Ba8IrPt3 (space group R-3m) by r2SCAN+rVV10 => V/N 43.7 Å3/atom